Calculated properties

Q: What does r2SCAN+SOC give for a neutral Ir vacancy defect (VIr) in rhombohedral IrPd3Al4 (R3) (calculated in a cell of 32 atoms)?
A: The DOS within ~0.4 eV of E_F is 0.350 states/eV per atom.

Q: What does MS-PBEl give for a Sb substitutional on Si (SbSi) (next to 3 Co, 5 Hf and 1 Si) in monoclinic Hf3CoSi3 (C2/m) (dopant: Sb, 5.56%) (remark: doubtful: the average over energy may be far from the value at the Fermi level itself, and can even change the other way)?
A: The DOS within ~0.4 eV of E_F is 0.505 states/eV per atom.